First-principles data

Task: estimate the r²SCAN ΔSCF result for the Si-Lu pair (Si<sub>Hf</sub>–Lu<sub>Hf</sub>) in baddeleyite-type HfO<sub>2</sub> (charge -1, atom: Lu with 7 O at 2.12 to 2.32 Å, part of the defect) (remark: such values missed their lab check, which had only other elements).
Answer: Lu 4d core-level shift with respect to Lu_Hf in the -1 charge state 0.41 eV, initial-state Lu 4d binding-energy shift with respect to the Lu_Hf defect with charge -1 0.37 eV and Lu 4d XPS shift due to final-state effects (referenced to lutetium substituting for hafnium in the -1 charge state) 0.04 eV